First-principles data

[SG4] tetragonal CdHg2ZnTe4 (space group I-4, #82): formation energy = -0.2 eV per atom